1. NaCuSeF (space group P4/nmm): r²SCAN+rVV10 polarization-dependent reflectance difference (1064 nm) 62 points